{"formula": "Au(111)/BaWO4(101) interface", "xc": "r2SCAN+rVV10", "spacing [Å]": 2.64}
{"formula": "1L PbI2/TiTe2 interface", "xc": "r2SCAN+rVV10 with HSE06 band edges", "remark": "this method failed a lab check: a barrier's change between two contacts, against spectra", "hole barrier [eV]": 1.81}
{"formula": "Mo(110) (Im-3m) on top of CdSe(110) (F-43m)", "xc": "r2SCAN+rVV10", "shortest distance across [Å]": 2.62, "interface dipole [eV]": 0.439}
{"formula": "ZnS(110) (F-43m)/Bi2S3(100) (Pnma) junction", "xc": "r2SCAN+rVV10 with HSE06 band edges", "valence offset (film less substrate) [eV]": 0.0765, "conduction offset (film less substrate) [eV]": 1.85}
{"formula": "BaO(100) (Fm-3m)/NbRuSb(100) (F-43m) junction", "xc": "r2SCAN+rVV10 with HSE06 band edges", "valence offset (film less substrate) [eV]": -1.37, "conduction offset (film less substrate) [eV]": 0.865}
{"formula": "GaAs0.875P0.125/AlAs0.875P0.125 interface grown on AlAs0.6875P0.3125(001)", "xc": "HSE06+SOC", "electron barrier from the first layer into the second [eV]": -0.146, "hole barrier from the first layer into the second [eV]": 0.587, "calculated first layer's gap [eV]": 1.49, "calculated second layer's gap [eV]": 1.93}
{"formula": "R-3m TlErS2(0001) on P63/mmc MoTe2(0001)", "xc": "r2SCAN+rVV10", "work of separation [J/m²]": 0.191, "shortest distance across [Å]": 3.67, "interface dipole [eV]": -0.0530}
{"formula": "PbClF(001) (P4/nmm)/SnO2(110) (P4_2/mnm) junction", "xc": "r2SCAN+rVV10 with HSE06 band edges", "valence offset (film less substrate) [eV]": 0.581, "conduction offset (film less substrate) [eV]": 2.02}
{"formula": "Pb(111) (Fm-3m) contact to HgCdTe2(100) (P-4m2) [zincblende (110)], coincidence cell 2", "xc": "r2SCAN+rVV10 with HSE06 band edges", "remark": "this method failed a lab check: a barrier's change between two metals on one substrate", "electron barrier [eV]": -0.0144, "hole barrier [eV]": 0.447}
{"formula": "TiN(100) (Fm-3m) on top of BiO2(11-1) (C2/c)", "xc": "r2SCAN+rVV10", "remark": "this method failed a lab check: work of separation", "work of separation [J/m²]": 2.37}
{"formula": "CuAu3(110) (Pm-3m) contact to CuBSe2(101) (I-42d)", "xc": "r2SCAN+rVV10 with HSE06 band edges", "remark": "this method failed a lab check: a barrier's change between two metals on one substrate", "electron barrier [eV]": 1.66, "hole barrier [eV]": 0.684}
{"formula": "YPO4(100) (I4_1/amd) on top of RbHoS2(0001) (R-3m)", "xc": "r2SCAN+rVV10", "work of separation [J/m²]": 0.184, "shortest distance across [Å]": 3.00, "interface dipole [eV]": 0.434}
{"formula": "Pm-3m HfRu(110) on Immm RbO(011)", "xc": "r2SCAN+rVV10 with HSE06 band edges", "remark": "this method failed a lab check: a barrier's change between two metals on one substrate", "electron barrier [eV]": 1.40, "hole barrier [eV]": 2.10}
{"formula": "R-3c GaF3(11-20) on P42/mnm MgF2(101)", "xc": "r2SCAN+rVV10 with HSE06 band edges", "valence offset (film less substrate) [eV]": -0.884, "conduction offset (film less substrate) [eV]": -2.75}
{"formula": "ThNiSn(110) (F-43m)/Si(110) (Fd-3m) junction", "xc": "r2SCAN+rVV10 with HSE06 band edges", "valence offset (film less substrate) [eV]": 0.0734, "conduction offset (film less substrate) [eV]": -0.810}
{"formula": "Fm-3m Au(100) on Fm-3m SnF3(100)", "xc": "r2SCAN+rVV10", "remark": "this method failed a lab check: work of separation", "work of separation [J/m²]": 0.344}
{"formula": "R-3m Bi2Se3(0001) on P21 Te2O5(001)", "xc": "r2SCAN+rVV10", "work of separation [J/m²]": 0.222, "shortest distance across [Å]": 3.01, "interface dipole [eV]": -0.155}
{"formula": "Sc2C(0001) (P-3m1) on top of RbLuO2(0001) (R-3m)", "xc": "r2SCAN+rVV10", "remark": "this method failed a lab check: work of separation", "work of separation [J/m²]": 0.260}
{"formula": "NbSe2(0001) (P6_3/mmc) on top of CdS(11-20) (P6_3mc), coincidence cell 2", "xc": "r2SCAN+rVV10", "remark": "this method failed a lab check: work of separation", "work of separation [J/m²]": 0.263}
{"formula": "Fm-3m ThN(100) on Pnma Sb2Se3(100)", "xc": "r2SCAN+rVV10", "shortest distance across [Å]": 2.78, "interface dipole [eV]": -1.87}
{"formula": "KPrS2(10-14) (R-3m)/PbSe(100) (Fm-3m) junction", "xc": "r2SCAN+rVV10 with HSE06 band edges", "remark": "4f levels left out", "valence offset (film less substrate) [eV]": -1.83, "conduction offset (film less substrate) [eV]": 0.938}
{"formula": "MgCl2(0001) (P-3m1) on top of Mg3Nb6O11(0001) (P-3m1), coincidence cell 2", "xc": "r2SCAN+rVV10", "work of separation [J/m²]": 0.339, "shortest distance across [Å]": 2.48, "interface dipole [eV]": -1.33}
{"formula": "BaZnO2(10-10) (P3_121)/Ge(111) (Fd-3m) junction, coincidence cell 3", "xc": "r2SCAN+rVV10 with HSE06 band edges", "valence offset (film less substrate) [eV]": -2.10, "conduction offset (film less substrate) [eV]": 1.21}
{"formula": "Mo(110)/LaAlO3(10−14) interface", "xc": "r2SCAN+rVV10 with HSE06 band edges", "electron barrier [eV]": 1.28}